Calculated properties

formula & system & theory & remark & energy to release H to an interstitial site 5.8 Å into amorphous InGaZnO$_4$, Fermi level at the VBM of amorphous InGaZnO$_4$ [eV] & E$_b$(H) referenced to H interstitial 5.8 Å inside a-InGaZnO$_4$, bound > 0, E$_F$ = midgap of a-InGaZnO$_4$ [eV] & H binding energy relative to interstitial H 5.8 Å into a-InGaZnO$_4$, positive if bound, E$_F$ at the CBM of a-InGaZnO$_4$ [eV] \\
\hline
Fe on Ga's site with added H near the interface of amorphous HfO2 on amorphous InGaZnO4 & 2.9 Å into the amorphous InGaZnO4 from interface 1 & HSE06 & one site in one model; not checked against measurements & -0.55 & -0.01 & -0.01 \\